Simulation summary

- an O vacancy near the interface of amorphous SiO2 on monolayer MoS2, 8.0 Å into the amorphous SiO2 from interface 1, total charge +1, reaction: Si-H-Si → Si-Si + H on a nearby anion: HISS + transition-state theory with a kT/h prefactor (remark: one path at one site in one model; may include a change elsewhere in the stack; not checked against measurements) log₁₀ of the forward reaction rate (s⁻¹) including zero-point energy at 125 °C -20.9, log₁₀ of the forward reaction rate (s⁻¹) including zero-point energy at 400 °C -6.8
- wurtzite GaN (P63mc, no. 186), Zn_Ga-Sn_Ga complex, charge 0, atom: Zn with 4 N at 2.00 to 2.04 Å, part of the defect: r2SCAN ΔSCF (remark: such values missed their lab check, which had only other elements) Zn 2p core-level shift with respect to Zn_Ga in the -1 charge state 0.47 eV, initial-state Zn 2p binding-energy shift with respect to the Zn_Ga defect with charge -1 0.49 eV, final-state contribution to the Zn 2p core-level shift relative to Zn on the Ga site in charge state -1 -0.02 eV
- reaction cyclo[CH2CH2CH2CH2CH2CH2CH2CH2]* → cyclo[CH2CH2CH2CH2CH2CH2CH2CH]* + H* on θ-CuAl2(101): non-spin-polarized r2SCAN+rVV10//rev-vdW-DF2 (remark: the same calculation in rev-vdW-DF2 missed its lab check; these minima needn't be the lowest) forward activation energy from the local minimum immediately preceding the transition state 1.410 eV, reverse reaction barrier, Eb,rev, from the minimum reached by downhill relaxation from the TS to the product side 0.930 eV
- ZrN (Fm-3m), free-standing 0.45 nm diameter [100] nanowire, 6 atoms per repeat, as Zr3N3: PBEsol on rescaled r2SCAN geometries (remark: this method missed its lab check on elements' work functions; run without spin, though it may be magnetic) work function 2.70 eV
- reaction Ni(iPr-amd)2* → Ni(iPr-amd)* + iPr-amd* on Al/Ni-terminated NiAl(110) precovered with 4.9 C2H5 per nm², 1.64 nm² cell, iPr-amd: N,N'-diisopropylacetamidinate: optB88-vdW//rev-vdW-DF2 (remark: the same calculation in rev-vdW-DF2 missed its lab check on clean surfaces' barriers; the barrier may be too high, as the path starts above the reactants' lowest state; the clean surface was searched harder than the layer; it binds differently on the clean surface) change in transition-state energy from the clean surface, with both energies relative to the gas 3.93 eV
- reaction Co(iPr-amd)2* → Co(CH3CH(CH3)NC(CH2)NCH(CH3)CH3)(iPr-amd)* + H* on Si-terminated CoSi2(111) precovered with 4.0 CH3 per nm², 1.49 nm² cell, iPr-amd: N,N'-diisopropylacetamidinate: optB88-vdW//rev-vdW-DF2 (remark: the same calculation in rev-vdW-DF2 missed its lab check on clean surfaces' barriers; the clean surface was searched harder than the layer; it binds differently on the clean surface) change in transition-state energy from the clean surface, with both energies relative to the gas 1.57 eV
- cubic diamond (C), S_C center, charge state +1, 1 unpaired electron: r2SCAN + T-matrix (remark: not checked against measurements; leaves out scattering by the defect's spin or reorientation) lowest resonant phonon-scattering frequency, sharp or broad, from the scattering phase shifts 12 THz
- HfZrO4 (P21, no. 4), Au_Hf center, ordered alloy: r2SCAN Au–O nearest-neighbour bond length for charge -2 2.08 Å, magnitude of the Au displacement from its lattice site for defect charge -2 0.28 Å, Au–O nearest-neighbour bond length for charge -3 1.99 Å, magnitude of the Au displacement from its lattice site for defect charge -3 1.10 Å
- InAlP2 (P-4m2), Ru on Al's site: HSE06 (remark: less sure for a partly filled d or f shell) (0/+) CTL above the VBM 0.76 eV, (0/+) CTL below the CBM 1.50 eV, (-/0) CTL above the VBM 1.34 eV, (-/0) CTL below the CBM 0.93 eV
- gas-phase protolysis MnCp2 + PH3 → Mn(PH2)Cp + CpH: transition-state theory with Eckart tunneling on PBE0-D3(BJ)//ωB97X-D3(BJ) (remark: the same calculation in ωB97M-V missed its lab check on rates; a ground state's spin is unsure) log₁₀[k∞(100 °C)/(cm³ molec⁻¹ s⁻¹)] -23.2, log₁₀[k∞(200 °C)/(cm³ molec⁻¹ s⁻¹)] -21.1, log₁₀[k∞(300 °C)/(cm³ molec⁻¹ s⁻¹)] -19.6, log₁₀[k∞(400 °C)/(cm³ molec⁻¹ s⁻¹)] -18.6
- perovskite BaZrO3 supercell of 8 formula units with 1 Zr replaced by W and 1 Ba removed, stress-free R3m structure, most stable ordering found, pseudocubic frame with a ≤ b ≤ c: PBEsol on r2SCAN+rVV10 geometries (remark: not checked against measurements) mean Born effective charge Z*aa of W 8.09 e, ⟨Z*bb⟩ of W 8.09 e, site-averaged BEC of W along c 8.09 e, mean Born effective charge Z*aa of O -2.94 e, ⟨Z*bb⟩ of O -2.94 e, site-averaged BEC of O along c -2.94 e
- zinc-blende GaAs (F-43m), N on As's site next to O on As's site, charge 0, spin 1/2, about Cs symmetry, nucleus: As with 4 Ga at 2.45 to 2.46 Å, 6.28 Å from the atom with the most spin, mean of 2 alike: PBEsol on HSE06 geometries (remark: this charge is never the stable one) integrated spin magnetization in the atom's Voronoi volume 0.016 electrons
- subsurface interstitial O under the W(110) surface, the most weakly bound atom of an adsorbed layer of 5.3 O atoms/nm² (3 per cell), with the others left on the surface, most stable site up to 2.15 Å deep: rev-vdW-DF2 (remark: metastable, as a structure with another adatom moved lies lower) maximal host-lattice displacement u_max produced jointly by all O atoms in the cell 0.73 Å, substrate distortion energy E_dist per cell from all oxygen atoms combined 2.38 eV
- adsorbate-free wurtzite-structure ZnO(10-10), ordered monolayer of the sulfonic acid C10H5F17O3S (R-SO3H → RSO3* + H*, R = 1H,1H,2H,2H-perfluorodecyl, H* on a surface anion), 2.39 molecules/nm², 2 per cell: optB88-vdW on rev-vdW-DF2 geometries (remark: this kind of calculation missed its lab check; such changes were mostly too negative) work function change upon coating (vacuum level shift, no band bending) 0.60 eV
- CdTe (F-43m, no. 216), under negative hydrostatic pressure: r2SCAN hydrostatic stress per unit linear strain (3B, three times the bulk modulus) 121 GPa
- MoN (Pnma, no. 62), Ta solute, chemical potentials bounded by the elemental phases or spontaneous vacancy formation, competing compounds not considered: RPBE on r2SCAN geometries (remark: not checked against measurements; the perfect host can distort, which makes this less sure; this route is in doubt) activation energy for interstitial diffusion at equilibrium under Mo-rich conditions, referenced to the most stable site 9.89 eV, activation energy for interstitial diffusion at equilibrium under N-rich conditions, referenced to the most stable site 10.33 eV
- Al vacancy in the interfacial region of pseudomorphic Al0.5Ga0.5N on GaN(0001), 1.6 Å into the Al0.5Ga0.5N from interface 1, the Ga face, (0001), of GaN against Al0.5Ga0.5N, at a site bonded to 4 N, Fermi level at the VBM of GaN, against fcc Al: HSE06 (remark: one site in one model; the defect moves or rebonds away from this site; includes a wider rearrangement of the stack; a hybrid's energy for a metal is a doubtful reference; not checked against measurements) defect formation energy E_f for q = +2 8.06 eV
- AlN (P63mc, no. 186), (10-10) cleavage through a layer of substitutional Cd on Al sites, wurtzite, 1.62 Cd atoms/nm² (1 per 4 primitive surface cells), charge-neutral supercell, cleaved across an interlayer spacing of 1.79 Å, both faces terminated by Al and N: PBEsol on rescaled r2SCAN geometries (remark: not checked against measurements; may depend on the slab's thickness) change in relaxed work of separation per Cd atom (bulk-to-surface segregation energy, negative if embrittling) -1.81 eV, relative change in relaxed W_sep vs. the pure crystal -10.0 %, energy per unit cross-sectional area to cleave into two relaxed surfaces 4.22 J/m2
- hafnon (HfSiO4), N_O-N_O complex, charge -1, spin 1/2, about C1 symmetry, nucleus: N with 1 Si at 1.65 Å and 2 Hf at 2.03 to 2.19 Å, part of the defect, 2.74 Å from the atom with the most spin: DD-PBE0 on HSE06 geometries (remark: this charge is never the stable one) isotropic part of the nitrogen-14 hyperfine tensor 11.8 MHz, dipolar hyperfine coupling T of ¹⁴N (A∥ = A_iso + 2T) 7.29 MHz, quadrupolar coupling constant CQ for nitrogen-14 1.11 MHz, integrated spin magnetization in the atom's Voronoi volume 0.140 electrons
- V_O + N near the interface of a-HfO2 on a-In3GaZn2O8, a-In3GaZn2O8 side of interface 1, d = 6.4 Å: HSE06 (remark: one site in one model; a lower structure may be missing; the defect moves or rebonds away from this site; includes a wider rearrangement of the stack; its depth differs with its charge; not checked against measurements) E_reaction (passivation, N2 reservoir) at EF = E_midgap of amorphous In3GaZn2O8, negative for exothermic 2.85 eV, ΔE_pass for NH3 → passivated defect + 3/2 H2, EF at midgap of a-In3GaZn2O8 (negative = exothermic) 3.96 eV
- amorphous InGaZnO4 of low density (5.24 g/cm³), hydroxyl's O at interstitial H (charge +1): LAK with a full core hole on r2SCAN geometries (remark: such values missed their lab check; a learned potential made the glass; some sites aren't minima in HSE06; some sites include a lasting rearrangement of the glass) min E_centroid across 36 sites for O K-edge XAS (528–548 eV, 1 eV broadening, calibrated on the measured ZnO peak) 538.86 eV, normalized first moment of the O K-edge XAS over 528–548 eV (1 eV broadening, energy axis aligned to the experimental ZnO peak, highest of 36 sites) 539.74 eV, 1σ spread of the O K-edge absorption centroid over 36 sites 0.24 eV, center of gravity of the O K-edge absorption between 528 and 548 eV, averaged over the 5 sites with 1 Ga and 1 Zn nearest neighbors (1 eV broadening, calibrated against the experimental ZnO peak) 539.29 eV, center of gravity of the O K-edge absorption from 528 to 548 eV (mean of the 4 sites coordinated to 2 In, 1 eV broadening, energy scale calibrated to the measured ZnO peak) 539.19 eV, center of gravity of the O K-edge absorption between 528 and 548 eV, averaged over the 6 sites with 2 In and 1 Zn nearest neighbors (1 eV broadening, calibrated against the experimental ZnO peak) 539.02 eV
- SiH3SiH2SiH2 adsorbed on Si-terminated Mo3Si(110) precovered with 7.4 Br per nm², 1.35 nm² cell: RPBE//rev-vdW-DF2 (remark: the same calculation in rev-vdW-DF2 missed its lab check on clean surfaces) formation energy ΔEf with respect to gaseous SiH4 and H2 1.52 eV
- amorphous oxide of In and Zn in the atomic ratio 1:1, hydroxyl's O at interstitial H (charge +1): r2SCAN ΔSCF (remark: a learned potential made the glass; without the cell's charged background, about 0.2 eV higher per unit of positive charge; some sites aren't minima in HSE06; some sites include a lasting rearrangement of the glass) mean O 1s core-level binding-energy shift over the 4 sites bonded to 3 Zn (relative to the O mean in the defect-free film) 1.38 eV
- amorphous In-Ga-Zn oxide (In:Ga:Zn = 2:3:1), H atom (of a hydroxyl; nearest O at 0.983 and 1.86 Å; its O has Ga at 1.88 Å (which has 4 O), In at 2.17 Å (5 O)) at an O vacancy holding two H (charge +2; as one H on metal and a hydroxyl; the missing O was bonded to 1 In and 2 Ga; nearest metals Ga at 1.9 Å, In at 1.9 Å, Ga at 3.1 Å, Ga at 3.2 Å and Ga at 3.6 Å): HSE06 on r2SCAN geometries (remark: such values missed their lab check, which had only other elements; a learned potential made the glass; includes a lasting rearrangement of the glass) ²H quadrupole coupling constant C_Q 0.240 MHz, asymmetry parameter of the nuclear quadrupole interaction 0.12